First-principles data

formula  symmetry  case  functional  remark  result
chalcopyrite BeSiAs₂  -  -  GAM  -  B0 71 GPa
Sr2MnAsO6  I4/m  -  r2SCAN0  -  calculated largest eigenvalue gap in the neighborhood of the Fermi level 2.792 eV; calculated gap between the highest occupied and lowest unoccupied levels 2.792 eV; maximum spin magnetic moment on a single atom 3.495 Bohr magnetons
rhombohedral Sc₃C  R3̄m  (112̄0) slab, d_slab = 6.5 Å  HISS  -  workfunction 2.93 eV
orthorhombic ZrNbTiGe₂  Cmmm  -  r²SCAN  -  average volume per atom 17.4 Å³/atom
tetragonal Pt₂Ni₃  I4/mmm  (101) slab, d_slab = 7.9 Å  r²SCAN  -  average nearest-neighbour interatomic distance 2.422 Å; extent of the slab's atomic coordinates along the surface normal 6.998 Å; minimum interatomic distance 2.334 Å
cubic Ta₂MnFe  Fm3̄m  -  r2SCAN+SOC  -  density of states within about 0.2 eV of the Fermi energy 0.619 states/eV per atom; maximum spin magnetic moment on a single atom 1.553 Bohr magnetons; magnitude of the largest atomic orbital magnetic moment 0.041 Bohr magnetons
tetragonal Ag₃Cu  P4/nmm  (101) slab, d_slab = 8.4 Å  HSE  -  workfunction 4.13 eV
monoclinic Ga₂AlAsTe₃  Cm  (010) slab, d_slab = 4.1 Å  HSE03  -  VBM depth below vacuum 5.92 eV
CsPdBr3  C2/c  (110) surface, 19.0 Å film  HSE  -  calculated minimum direct energy gap 2.348 eV
monoclinic BaSr₂ZnF₈  P2/m  V_F⁰ defect (4-fold site), supercell of 36 atoms  HSE  -  calculated largest eigenvalue gap in the neighborhood of the Fermi level 4.841 eV; calculated gap between the highest occupied and lowest unoccupied levels 1.607 eV; total spin magnetic moment of the cell 1 Bohr magnetons; maximum spin magnetic moment on a single atom 0.254 Bohr magnetons
hexagonal Ca₃Mg₃In₂Ga  P6̄2m  -  r²SCAN  -  average volume per atom 26.3 Å³/atom
trigonal Zr₂TiSe₆  P3̄m1  Hᵢ⁰ defect, 36-atom cell, chemical potentials of the pure elements  PET-OMat-S+D3(BJ) (machine-learned potential)  -  defect formation energy 1.84 eV
Ti2NbSn  Fm-3m  neutral Ti-on-Sn antisite, 32-atom cell, from the pure elements  r²SCAN  -  defect formation energy 1.47 eV
monoclinic BiTeS  C2/m  (010) slab, d_slab = 4.3 Å  PBEsol+D3  -  VBM depth below vacuum 4.51 eV
tetragonal Ba₅Ge₂Bi  I4/mcm  Geᵢ⁰ defect, 32-atom cell, chemical potentials of the pure elements  r2SCAN+SOC  doubtful: it includes the strain energy of another functional's geometry  defect formation energy 0.07 eV
monoclinic Mg₂ZrO₄  C2/m  (010) slab, d_slab = 5.0 Å  GGA-PBEsol  -  calculated minimum direct energy gap 0.662 eV
Ca2AgZn3Sn4  C222  -  r²SCAN  -  unit-cell edge length a 6.379 Å; lattice constant b 6.397 Å; c-axis lattice parameter 11.55 Å
full-Heusler ScNi₂In  -  -  r2SCAN+rVV10  -  density of states within about 0.4 eV of the Fermi energy 0.636 states/eV per atom
KIrF₆  -  (112̄0)-oriented slab, ~8 Å thick, indexed on the ordered crystal's axes  GGA-PBEsol  -  unit-cell edge length a 5.032 Å; lattice constant b 6.601 Å; average nearest-neighbour interatomic distance 2.001 Å; geometric thickness (center to center of the outermost atoms) 6.602 Å
monoclinic In₂Cu₂Sn  C2/c  (001) slab, d_slab = 8.6 Å  GGA-PBEsol  -  specific surface energy 1.03 J m-2
CaPb₂Br₆  -  Pb_Br⁰ defect (next to 3 Pb) in a sheet, supercell of 27 atoms  r2SCAN+rVV10  doubtful  conduction band minimum below the vacuum level 4.45 eV
orthorhombic In₃GaAlSb₅  Imm2  (100) slab, d_slab = 6.8 Å  r²SCAN  -  calculated band gap Eg 0.28 eV
trigonal AuInSb  P3m1  -  PET-OMAD-S (machine-learned potential)  -  Voigt–Reuss–Hill shear modulus 7.91 GPa; Young's modulus (Voigt–Reuss–Hill average) 22.70 GPa; elastic stiffness constant C11 68.95 GPa; elastic stiffness constant C12 47.97 GPa; elastic stiffness constant C13 60.24 GPa; elastic stiffness constant C33 66.79 GPa
tetragonal Hf₂Ta₄NbC₇  I4mm  -  GGA-PBEsol  -  formation energy per atom -0.78 eV atom⁻¹